DFT results

When HfRh (space group P4/mmm) (on the lattice of TaRh) is calculated with r²SCAN, the stiffness matrix element C13 is 216.4 GPa, the stiffness matrix element C33 is 363.5 GPa, the stiffness matrix element C44 is 50.39 GPa, the polycrystalline Poisson's ratio ν (Hill average) is 0.410, the longitudinal wave velocity of the polycrystalline aggregate is 4.696 km/s and the aggregate shear-wave velocity VS is 1.838 km/s.

We ran PBEsol on hexagonal silica (space group P6₃22) (-2% uniaxial strain along [1-100]) and found that its harmonic mean of the directional hole effective masses is 1.676 m_0, its E(ε) − E(0) is 1.749 meV atom⁻¹ and its σ_uniaxial (tensile > 0) is -1.377 GPa.

When La4PTe2O (space group P2/m) is calculated with r²SCAN, the mass density is 6.384 g/cm³, the mean nearest-neighbor separation is 2.891 Å, the lattice parameter a is 7.219 Å, the b is 4.220 Å, the length of lattice vector c is 7.721 Å and the conventional unit cell angle β is 108.4 °.

We ran LDA on Sb3AlN2As2 (space group P3m1) and found that its mean atomic volume is 21.8 Å3/atom.

We ran PBEsol+SOC on cubic Co₃CuO (space group Pm-3m) and found that its total magnetic moment per atom is 0.77 μB/atom.

When triclinic C₆H₁₀Cl₄N₄Pt (space group P-1) (at 2 GPa) is calculated with rVV10, the effective mass of electrons is 2.49 m_0.

We ran LDA on 8H-ZnS (space group P63mc) (+2.4% biaxial strain in the (11-20) plane) and found that its harmonic mean of the directional hole effective masses is 0.385 m_0. In the lab, unstrained ZnS (phase not stated) shows a hole mass of 0.57 m_e (weighted average).

When tetragonal HfZrPt₁₂In₂ (space group I4/mmm) (+4.5% biaxial strain in the (110) plane) is calculated with r²SCAN, the lattice parameter a is 5.671 Å, the length of lattice vector c is 16.72 Å, the mass density is 17.63 g/cm³, the mean nearest-neighbor separation is 2.798 Å, the shortest In–neighbor distance in the first coordination shell is 2.836 Å and the first-shell In bond distance (max.) is 3.006 Å.

When orthorhombic Cu₄Zn₃ (space group Immm) (at 2.5 GPa) is calculated with AM05, the D(E) averaged from about 0.2 eV below to about 0.2 eV above EF is 0.260 states/eV per atom.

When tetragonal Pd₃Zn₂In (space group P4/mmm) (-2.4% uniaxial strain along [100]) is calculated with r²SCAN, the D(E) averaged from about 0.2 eV below to about 0.2 eV above EF is 0.320 states/eV per atom, the E(ε) − E(0) is 0.212 meV atom⁻¹ and the σ_uniaxial (tensile > 0) is -0.392 GPa.

We ran PBEsol on rhombohedral YCuAl₄Ge₂ (space group R-3m) and found that its enthalpy of formation is -0.38 eV per atom.

When orthorhombic RbK₇O₄ (space group Imm2) is calculated with LDA (remark: doubtful), the harmonic mean of the directional hole effective masses is 3.051 m_0.

When trigonal CsPdO₆Br (space group P312) (+1.5% biaxial strain in the (11-20) plane) is calculated with r²SCAN, the E(ε) − E(0) is 1.940 meV atom⁻¹ and the mean in-plane stress (negative in compression) is 1.480 GPa.

When TaCoCu4 (space group F-43m) is calculated with PBEsol, the enthalpy of formation is 0.07 eV per atom.

When trigonal NbTi₂SSe₅ (space group P3m1) (+1% biaxial strain in the (0001) plane) is calculated with vdW-DF-cx, the D(E) averaged from about 0.2 eV below to about 0.2 eV above EF is 0.462 states/eV per atom.

We ran PBEsol on TlGeBiI6 (space group P312) (on the lattice of CsGeBiI6) and found that its harmonic mean of the directional hole effective masses is 1.193 m_0.

When tetragonal Sc₂MnAuC (space group P4/mmm) is calculated with r²SCAN (remark: not the ground state; doubtful), the stiffness matrix element C44 is 68.09 GPa, the highest spin moment of any atom is 3.275 Bohr magnetons, the orbital moment of the most magnetic element is 0.021 Bohr magnetons, the polycrystalline Poisson's ratio ν (Hill average) is 0.233, the longitudinal wave velocity of the polycrystalline aggregate is 5.558 km/s and the aggregate shear-wave velocity VS is 3.280 km/s.

When Ca2Co3Zn (space group R-3m) (on the lattice of Ca2Rh3Zn) is calculated with PBEsol+DMFT, the largest screened d-shell local moment in the paramagnetic phase is 0.817 Bohr magnetons, the maximum equal-time d-shell moment is 1.526 Bohr magnetons and the QP mass enhancement is 2.670.

We ran r²SCAN on tetragonal HfAu₈ (space group I4/mmm) and found that its D(E) averaged from about 0.2 eV below to about 0.2 eV above EF is 0.433 states/eV per atom.

We ran HSE06 on orthorhombic silicon arsenide (space group Pnnm) (at 8 GPa) and found that its D(E) averaged from about 0.2 eV below to about 0.2 eV above EF is 0.115 states/eV per atom.

When Ni2Pd2Sn3 (space group Amm2) is calculated with r²SCAN, the calculated band gap is 0.00 eV.

When tetragonal sulfur (space group I4/mmm) is calculated with OFR2, the calculated band gap is 0.00 eV. Experiment gives S (Fddd) a band gap of 2.65 eV (298 K).

When monoclinic PbN₃I (space group P2₁/m) is calculated with LDA (remark: doubtful), the harmonic mean of the directional hole effective masses is 0.654 m_0.

We ran PBEsol on Cr3CP (space group Cmcm) (spins alternating (100) planes) and found that its D(E) averaged from about 0.4 eV below to about 0.4 eV above EF is 1.014 states/eV per atom, its highest spin moment of any atom is 0.200 Bohr magnetons and its energy relative to the FM-initialized state is 0.81 meV per Cr atom.